DFT results

Electron carriers in tetragonal hafnium silicon selenide [P4/nmm] was studied in r²SCAN with spin–orbit coupling (remark: The undoped crystal's own electrons and holes change the coefficient by 10 μV/K or more up to 10²¹ per cm³ at 300 K, up to 10²¹ at 600 K and up to 10²¹ at 900 K, and the second set's often at heavier doping and lower temperature too. Those values hang on the overlap, and on giving electrons and holes the same relaxation time. r2SCAN can close a real gap. HSE06 gives these bands no gap), where its thermoelectric power (TEP) at 600 K with doping of 1e+21 per cubic centimetre equals -2 μV/K.

Within r²SCAN with spin–orbit coupling, hole transport in hexagonal ordered In0.25Al0.75Te [P63mc] (remark: The undoped crystal's own electrons and holes change the coefficient by 10 μV/K or more up to 10¹⁸ per cm³ at 900 K, and the second set's often at heavier doping and lower temperature too. Those values hang on the gap, and on giving electrons and holes the same relaxation time. r2SCAN usually makes a gap too narrow. HSE06 gives these bands a gap of 1.27 eV) is found to have a thermoelectric power (TEP) at 600 K with doping of 1e+20 per cubic centimetre of 124 μV/K.

Electron carriers in rhombohedral BaNb2O3(PO4)2 [R-3c] was studied in r²SCAN with spin–orbit coupling, where its thermoelectric power (TEP) at 600 K with doping of 1e+18 per cubic centimetre equals -810 μV/K, its thermoelectric power (TEP) at 600 K with doping of 1e+19 per cubic centimetre equals -611 μV/K, its thermoelectric power (TEP) at 600 K with doping of 1e+20 per cubic centimetre equals -413 μV/K and its thermoelectric power (TEP) at 600 K with doping of 1e+21 per cubic centimetre equals -214 μV/K.

Hole transport in trigonal Ge2Sb2Se5 [P-3m1] was studied in HSE06 with spin–orbit coupling, where its thermoelectric power (TEP) at 600 K with doping of 1e+18 per cubic centimetre equals -9 μV/K and its thermoelectric power (TEP) at 600 K with doping of 1e+19 per cubic centimetre equals -1 μV/K.

Within HSE06 with spin–orbit coupling, electron carriers in gamma-trigermanium tetranitride is found to have a thermoelectric power (TEP) at 600 K with doping of 1e+18 per cubic centimetre of -555 μV/K, a thermoelectric power (TEP) at 600 K with doping of 1e+19 per cubic centimetre of -359 μV/K, a thermoelectric power (TEP) at 600 K with doping of 1e+20 per cubic centimetre of -176 μV/K and a thermoelectric power (TEP) at 600 K with doping of 1e+21 per cubic centimetre of -55 μV/K.

Within HSE06 with spin–orbit coupling, hole transport in orthorhombic Ca3Sn2O7 [Cmcm] is found to have a thermoelectric power (TEP) at 600 K with doping of 1e+18 per cubic centimetre of 729 μV/K, a thermoelectric power (TEP) at 600 K with doping of 1e+19 per cubic centimetre of 530 μV/K, a thermoelectric power (TEP) at 600 K with doping of 1e+20 per cubic centimetre of 334 μV/K and a thermoelectric power (TEP) at 600 K with doping of 1e+21 per cubic centimetre of 158 μV/K.

Within HSE06 with spin–orbit coupling, holes in Ga4Se3S [P63mc] is found to have a thermoelectric power (TEP) at 600 K with doping of 1e+21 per cubic centimetre of 31 μV/K.

Within HSE06 with spin–orbit coupling, holes in C4H14Li2O12P4 [C2/c] is found to have a thermoelectric power (TEP) at 600 K with doping of 1e+18 per cubic centimetre of 759 μV/K, a thermoelectric power (TEP) at 600 K with doping of 1e+19 per cubic centimetre of 561 μV/K, a thermoelectric power (TEP) at 600 K with doping of 1e+20 per cubic centimetre of 362 μV/K and a thermoelectric power (TEP) at 600 K with doping of 1e+21 per cubic centimetre of 164 μV/K.